W(CO)6 on the clean wurtzite ZnO(10-10) surface, molecularly adsorbed at 0.75 per nm²; r2SCAN+rVV10; slab deformation energy 1.39 eV; ΔE_def of the adsorbate 1.71 eV; ΔE_int of the deformed adsorbate and slab -4.65 eV; E_ads,nl (nonlocal dispersion part of the adsorption energy) -0.62 eV
SiHCl3 on clean MgO(100), molecularly adsorbed at 0.71 per nm²; r2SCAN+rVV10 (remark: a bond of the surface opens); slab deformation energy 1.53 eV; ΔE_def of the adsorbate 3.53 eV; ΔE_int of the deformed adsorbate and slab -6.55 eV; E_ads,nl (nonlocal dispersion part of the adsorption energy) -0.36 eV; ΔZPE of adsorption 0.03 eV; top harmonic vibrational wavenumber of the adsorbate 2239 cm-1
RuCp2 adsorbed on GaN(10-10), with one OH on each top Ga and one H on each top N, molecularly adsorbed at 1.01 per nm²; r2SCAN+rVV10; slab deformation energy 0.09 eV; ΔE_def of the adsorbate 0.01 eV; ΔE_int of the deformed adsorbate and slab -0.72 eV; E_ads,nl (nonlocal dispersion part of the adsorption energy) -0.47 eV
OH adsorbed on amorphous Si3N4 with 4.3 F and 4.3 NH per nm², molecularly adsorbed at 0.86 per nm²; r2SCAN+rVV10 (remark: one small patch, and a learned potential made the glass; the surface is metastable, as it has a lower form; a bond of the surface opens); slab deformation energy 3.31 eV; ΔE_def of the adsorbate 0.01 eV; ΔE_int of the deformed adsorbate and slab -6.41 eV; E_ads,nl (nonlocal dispersion part of the adsorption energy) -0.04 eV; ΔZPE of adsorption 0.15 eV; top harmonic vibrational wavenumber of the adsorbate 3859 cm-1
Ti(NMe2)4 adsorbed on Si(111), with one Cl on each top Si atom, coverage 0.87 per nm², intact; r2SCAN+rVV10 (remark: the gap nearly closes, so it's sensitive to the cell and method); slab deformation energy 0.00 eV; ΔE_def of the adsorbate 0.03 eV; ΔE_int of the deformed adsorbate and slab -0.57 eV; E_ads,nl (nonlocal dispersion part of the adsorption energy) -0.44 eV
NH2 adsorbed on the hydroxylated (0001) surface of α-Al2O3 carrying 5.1 terminal and 5.1 bridging OH per nm², molecularly adsorbed at 0.73 per nm²; r2SCAN+rVV10 (remark: at best metastable, as a reacted form is lower in r2SCAN+rVV10; a bond of the surface opens); slab deformation energy 1.05 eV; ΔE_def of the adsorbate 0.02 eV; ΔE_int of the deformed adsorbate and slab -2.13 eV; E_ads,nl (nonlocal dispersion part of the adsorption energy) -0.17 eV; ΔZPE of adsorption 0.14 eV; top harmonic vibrational wavenumber of the adsorbate 3466 cm-1